Simulation summary

Formula  Symmetry  Functional  Remark  ΔH_mix relative to HfZr2S6 (C2/m) and HfTi2S6 (C2/m) [meV per atom]
HfZrTiS6  Cm, #8  MACE-MPA-0+D3(BJ) (machine-learned potential)  doubtful: the cell and its end members may not have kept one structure  8.467